Simulation summary

When ordered Zr0.5Ti0.5Si2 (F222, no. 22) ((010) plane strained biaxially by -0.8%) is calculated with PBEsol, the cell volume per atom is 15 Å^3/atom.